Ca2Ni2O5 [C2, monoclinic] by r2SCAN+U -> total magnetic moment per atom 0.00 μ_B/atom
NaReN2 (01-15) [R3m, rhombohedral] by r2SCAN (remark: may be polar) -> E_surf 1.90 J/m^2
CrB-type HfPt (111) by PBE -> E_surf 1.54 J/m^2
TmCuAs2 (114) [I4/mmm, tetragonal] by PET-MAD, on structures that it relaxed and DFT didn't (remark: on (114), nearest to As and Cu) -> MLIP energy of adjacent coadsorbed H2 fragments (MLIP-relaxed structures) -0.50 eV
Ca3Mg2Bi2Te2 [R-3m, rhombohedral] by r2SCAN -> volumetric mass density 4.97 g/cm^3, energy relative to competing phases 11 meV per atom, cohesive energy 3.32 eV per atom
Ca3YNi6 [Cm, monoclinic] by r2SCAN -> total magnetic moment per atom 0.00 μ_B/atom
NdNi2Sb2 [P4/nmm, tetragonal], element: Ni by r2SCAN -> mean Ni 2p3/2 core-level shift due to screening -0.03 eV
H|Ge4|H with 4.5×10¹² holes per cm² by VASP (PBE, rigid bands) -> V_G -0.0317 V, capacitance equivalent thickness 1.88 nm
HfNbS [P4/nmm, tetragonal] by HSE06 -> calculated electronic band gap 0.00 eV
annealed (700 °C, 1.2 s) Ge stack of 31 nm with Ga at 3×10²⁰ per cm³ atop a substrate with Sb at 1×10¹⁷ per cm³ by VASP (PBE) -> active surface dopant concentration N_s 27.2 10¹⁹ cm⁻³
rhombohedral tetraaluminium tricarbide by r2SCAN, with faces that a learned potential relaxed and DFT didn't -> nanoparticle formation energy ΔE_f at a size of 5 nm, using slab models relaxed only with a machine-learned interatomic potential -0.055 eV per atom
wurtzite cuprous iodide [P63mc, hexagonal] by r2SCAN -> total magnetic moment per atom 0.00 μ_B/atom